LaHf3Bi5 in P-62m, at 1.5 GPa by RPBE => density of states within about 0.2 eV of the Fermi level 0.516 states/eV per atom
PdTiSi2 in Pmc2_1 by r2SCAN => density of states within about 0.2 eV of the Fermi level 0.374 states/eV per atom
W2RbO6 in Fm-3m by PBEsol => density of states within about 0.2 eV of the Fermi level 0.145 states/eV per atom
Bi in Im-3m by LDA => density of states within about 0.2 eV of the Fermi level 0.629 states/eV per atom, mean Fermi velocity 14.05 10⁵ m/s, energy relative to the R-3m structure 109.6 meV/atom